Formula & Symmetry & Case & Method & Remark & Result \\
\hline
Ba$_2$SeTe & R$\bar{3}$m & holes & r2SCAN with spin–orbit coupling & - & max. power factor/τ (T = 300 K) 6.4 ×10¹⁰ W/(m K² s); max. power factor/τ (T = 600 K) 23 ×10¹⁰ W/(m K² s); max. power factor/τ (T = 900 K) 38 ×10¹⁰ W/(m K² s) \\
Cu$_2$GaInSe$_4$ & I$\bar{4}$ & holes & HSE06 with spin–orbit coupling & - & max. power factor/τ (T = 300 K) 12 ×10¹⁰ W/(m K² s); max. power factor/τ (T = 600 K) 38 ×10¹⁰ W/(m K² s); max. power factor/τ (T = 900 K) 66 ×10¹⁰ W/(m K² s) \\
AgBiSr & P6$_3$/mmc & electron transport & r2SCAN with spin–orbit coupling & The undoped crystal's own electrons and holes change the coefficient by 10 μV/K or more up to 10²⁰ per cm³ at 300 K, up to 10²⁰ at 600 K and up to 10²⁰ at 900 K, and the second set's often at heavier doping and lower temperature too. Those values hang on the overlap, and on giving electrons and holes the same relaxation time. r2SCAN can close a real gap & peak thermoelectric power factor per relaxation time at 300 K for a thermopower magnitude of 100 μV/K or more 17 ×10¹⁰ W/(m K² s) \\
sulvanite-type Cu$_3$Te$_4$V & P$\bar{4}$3m & holes & HSE06 with spin–orbit coupling & - & max. power factor/τ (T = 300 K) 5.9 ×10¹⁰ W/(m K² s); max. power factor/τ (T = 600 K) 20 ×10¹⁰ W/(m K² s); max. power factor/τ (T = 900 K) 36 ×10¹⁰ W/(m K² s) \\